Calculated properties

- slab model of the tetragonal HfO$_2$ (112) surface (P42/nmc, free-standing, 8 cation layers), +3% biaxially strained bare slab, indexed to a 3.6 × 3.6 × 5.2 Å cell: r²SCAN+rVV10 (remark: not checked against measurements; it may have no barrier to the lower form; only metastable; the k-mesh can miss a band edge) ionisation energy (mean of both faces) 5.96 eV, mean of the top- and bottom-surface EAs 1.73 eV, calculated band gap (counting any surface states) 4.22 eV